Formula & Space group & Case & Theory & Remark & Magnetization M [μ_B/atom] \\
\hline
Zr-Fe-Co compound Zr$_{6}$FeCo$_{5}$ & Cmmm, #65 & (0 1 0) facet, t$_{film}$ = 6.7 Å & HSE06 & - & 0.38 \\
Cl$_{2}$Co$_{2}$O$_{4}$Sr$_{3}$ & I4/mmm, #139 & - & HSE12s & - & 0.55 \\
AlB2-type chromium diboride & - & (10$\bar{1}$1) facet, t$_{film}$ = 7.7 Å & PBEsol & - & 0.09 \\
HfMn$_{2}$Ru$_{2}$Ti$_{2}$Zr & P$\bar{4}$m2, #115 & - & r2SCAN & doubtful & 0.17 \\